{"compound": "low-density non-crystalline InGaZnO4 (mass density 5.24 g/cm³)", "system": "Zn atom (bonded to 4 O at 1.91 to 2.02 Å) (the lower in coupling of 2 such), sample 7, generated by quenching, no defect introduced", "method": "r2SCAN with semicore states", "remark": "such values missed their lab check; a learned potential made the glass", "C_Q(⁶⁷Zn) [MHz]": -20.9}